Computed values

| Crystal | Case | Functional | Remark | Result |
|---|---|---|---|---|
| near-interface C_Si centre for SiO2 on the polar faces of 4H-SiC, interface model 3 | SiC side of interface 2 between C-face 4H-SiC(000-1) and SiO2, depth 1.6 Å, site with bonds to 4 C | HSE | one site in one model; this method missed its lab check | spacing of the (q/q−1) and (q+1/q) charge transition levels, U_eff = ε(q/q−1) − ε(q+1/q), at q = +1 -0.01 eV; spacing of the (q/q−1) and (q+1/q) charge transition levels, U_eff = ε(q/q−1) − ε(q+1/q), at q = 0 3.68 eV |
| interstitial H near the interface of Si3N4 on Si(111) | 3.1 Å into the amorphous Si3N4 from interface 2, bonded to 2 Si at charge +1, bonded to 1 Si at charge -1 | r²SCAN | one site in one model; includes a wider rearrangement of the stack; the H stays a proton, with its electrons on the stack's own atoms; not converged with the cell's size; its depth differs with its charge; the same calculation in HSE06 missed its lab check | spacing of the (q/q−1) and (q+1/q) charge transition levels, U_eff = ε(q/q−1) − ε(q+1/q), at q = 0 -0.83 eV |